| Formula | Space group | Method | Result |
|---|---|---|---|
| Cl2 I2 Ni1 Tl2 | Fmmm | r2SCAN+U+rVV10 | Vzz(Tl) 4.39 ×10²¹ V/m²; quadrupole asymmetry parameter for thallium 0.23; Vzz(Ni) 20.6 ×10²¹ V/m²; quadrupole asymmetry parameter for nickel 0.33; size of the Ni NMR quadrupolar coupling CQ 80.6 MHz; highest-frequency Ni NQR line 41.0 MHz |
| Hf3 In2 Pd1 Pt2 Zn1 | Amm2 | DFT-r2SCAN | Vzz(Pt) 32.2 ×10²¹ V/m²; quadrupole asymmetry parameter for platinum 0.35 |